At the DD-PBE0 on HSE06 geometries level, a defect pair of Sc substituting for Ga and a Ga vacancy defect in GaN (gallium(III) nitride) (charge -2, spin 1/2, about C1 symmetry, nucleus: Ga with 4 N at 1.95 Å, 3.49 Å from the atom with the most spin) (remark: the isotropic part lacks core polarization) shows an isotropic ⁶⁹Ga hyperfine coupling a of -7.60 MHz and an axial ⁶⁹Ga hyperfine coupling b (A∥ = a + 2b) of 0.46 MHz.